{"formula": "BaSrTi2O6", "sg": "Amm2", "xc": "PET-OMat-S+D3(BJ) (machine-learned potential)", "V/N [A^3/atom]": 13}
{"formula": "WSeS", "sg": "Cm", "case": "under biaxial strain of +1% in the (001) plane", "xc": "PBE+D3(BJ)", "V/N [A^3/atom]": 19}